At the DFT (PBEsol) level, the chromium titanium hafnium nitride CrTiHfN3 [P3m1, No. 156] (remark: not the ground state) shows a second-order elastic constant C13 of 189.1 GPa, a second-order elastic constant C33 of 399.2 GPa, a second-order elastic constant C44 of 198.0 GPa, a largest single-site spin moment (m_max) of 1.795 μ_B, a polycrystalline Poisson's ratio ν (Hill average) of 0.247 and a polycrystalline P-wave velocity of 7.424 km s⁻¹.
At the DFT (PBEsol) level, Rh5Co [P-3m1] shows a second-order elastic constant C13 of 142.4 GPa, a second-order elastic constant C33 of 539.0 GPa, a second-order elastic constant C44 of 141.2 GPa, a largest single-site spin moment (m_max) of 1.719 μ_B, a polycrystalline Poisson's ratio ν (Hill average) of 0.257 and a polycrystalline P-wave velocity of 6.400 km s⁻¹.
According to DFT (PBEsol), the yttrium cobalt iodide Y7CoI12 [R-3, No. 148] has a second-order elastic constant C13 of 8.27 GPa, a second-order elastic constant C33 of 22.64 GPa, a second-order elastic constant C44 of 12.65 GPa and a polycrystalline Poisson's ratio ν (Hill average) of 0.204.
At the DFT (PBEsol) level, GeHgSe [P3m1, No. 156] shows a second-order elastic constant C13 of 26.37 GPa, a second-order elastic constant C33 of 40.23 GPa, a second-order elastic constant C44 of 15.84 GPa, a polycrystalline Poisson's ratio ν (Hill average) of 0.326, a polycrystalline P-wave velocity of 2.429 km s⁻¹ and a transverse sound velocity vt of the polycrystalline aggregate of 1.235 km s⁻¹.
According to PBEsol+SOC, CsLiI2 [P4/nmm] has a second-order elastic constant C13 of 3.51 GPa, a second-order elastic constant C33 of 24.48 GPa, a second-order elastic constant C44 of 2.81 GPa and a polycrystalline Poisson's ratio ν (Hill average) of 0.367.
At the DFT (PBEsol) level, Rh4CoGa5 intermetallic [P4/mmm, No. 123] shows a second-order elastic constant C13 of 159.3 GPa, a second-order elastic constant C33 of 308.1 GPa, a second-order elastic constant C44 of 87.89 GPa, a largest single-site spin moment (m_max) of 0.447 μ_B, a polycrystalline Poisson's ratio ν (Hill average) of 0.328 and a polycrystalline P-wave velocity of 5.505 km s⁻¹.
At the DFT (PBEsol) level, RuCo6 [R-3m] shows a second-order elastic constant C13 of 127.5 GPa, a second-order elastic constant C33 of 461.3 GPa, a second-order elastic constant C44 of 107.2 GPa, a largest single-site spin moment (m_max) of 1.686 μ_B and a polycrystalline Poisson's ratio ν (Hill average) of 0.284.
At the DFT (PBEsol) level, ordered Mg0.4Zn0.6Se [I-4m2, No. 119] shows a second-order elastic constant C13 of 48.01 GPa, a second-order elastic constant C33 of 77.58 GPa, a second-order elastic constant C44 of 27.76 GPa, a polycrystalline Poisson's ratio ν (Hill average) of 0.334, a polycrystalline P-wave velocity of 4.383 km s⁻¹ and a transverse sound velocity vt of the polycrystalline aggregate of 2.188 km s⁻¹.
At the BEEF-vdW level, BrH2Lu [R-3m, No. 166] shows a second-order elastic constant C13 of 5.03 GPa, a second-order elastic constant C33 of 16.92 GPa, a second-order elastic constant C44 of 3.89 GPa and a polycrystalline Poisson's ratio ν (Hill average) of 0.253.
At the DFT (PBEsol) level, SbSc2Se [R-3m, No. 166] shows a second-order elastic constant C13 of 61.53 GPa, a second-order elastic constant C33 of 123.3 GPa, a second-order elastic constant C44 of 66.83 GPa, a polycrystalline Poisson's ratio ν (Hill average) of 0.257, a polycrystalline P-wave velocity of 5.063 km s⁻¹ and a transverse sound velocity vt of the polycrystalline aggregate of 2.897 km s⁻¹.
At the DFT (PBEsol) level, CaCoMnGe2 [I-4m2] shows a second-order elastic constant C13 of 75.87 GPa, a second-order elastic constant C33 of 161.8 GPa, a second-order elastic constant C44 of 62.53 GPa, a largest single-site spin moment (m_max) of 2.394 μ_B, a polycrystalline Poisson's ratio ν (Hill average) of 0.264 and a polycrystalline P-wave velocity of 5.327 km s⁻¹.
At the DFT (PBEsol) level, the lithium strontium arsenide Li4SrAs2 [R-3m, No. 166] shows a second-order elastic constant C13 of 10.74 GPa, a second-order elastic constant C33 of 85.71 GPa, a second-order elastic constant C44 of 26.68 GPa, a polycrystalline Poisson's ratio ν (Hill average) of 0.165, a polycrystalline P-wave velocity of 5.018 km s⁻¹ and a transverse sound velocity vt of the polycrystalline aggregate of 3.177 km s⁻¹.
At the DFT (PBEsol) level, La2ZnPtO6 [R-3] shows a second-order elastic constant C13 of 121.6 GPa, a second-order elastic constant C33 of 224.0 GPa, a second-order elastic constant C44 of 54.77 GPa, a polycrystalline Poisson's ratio ν (Hill average) of 0.361, a polycrystalline P-wave velocity of 5.273 km s⁻¹ and a transverse sound velocity vt of the polycrystalline aggregate of 2.457 km s⁻¹.
According to DFT (PBEsol), Ti2NbPd [P4/mmm] has a second-order elastic constant C13 of 116.4 GPa, a second-order elastic constant C33 of 226.2 GPa, a second-order elastic constant C44 of 68.35 GPa, a polycrystalline Poisson's ratio ν (Hill average) of 0.345, a polycrystalline P-wave velocity of 5.479 km s⁻¹ and a transverse sound velocity vt of the polycrystalline aggregate of 2.666 km s⁻¹.
According to DFT (PBEsol), NaRhSe2 [R-3m] has a second-order elastic constant C13 of 37.07 GPa, a second-order elastic constant C33 of 62.53 GPa, a second-order elastic constant C44 of 22.74 GPa, a polycrystalline Poisson's ratio ν (Hill average) of 0.292, a polycrystalline P-wave velocity of 4.040 km s⁻¹ and a transverse sound velocity vt of the polycrystalline aggregate of 2.189 km s⁻¹.
According to DFT (PBEsol), the strontium tin sulfide SrSnS3 [R-3, No. 148] has a second-order elastic constant C13 of 34.89 GPa, a second-order elastic constant C33 of 69.08 GPa, a second-order elastic constant C44 of 19.33 GPa, a polycrystalline Poisson's ratio ν (Hill average) of 0.352, a polycrystalline P-wave velocity of 4.473 km s⁻¹ and a transverse sound velocity vt of the polycrystalline aggregate of 2.139 km s⁻¹.
According to DFT (PBEsol), Zr2NbIn intermetallic [P4/mmm, No. 123] has a second-order elastic constant C13 of 92.02 GPa, a second-order elastic constant C33 of 141.4 GPa, a second-order elastic constant C44 of 59.16 GPa, a polycrystalline Poisson's ratio ν (Hill average) of 0.325, a polycrystalline P-wave velocity of 4.729 km s⁻¹ and a transverse sound velocity vt of the polycrystalline aggregate of 2.409 km s⁻¹.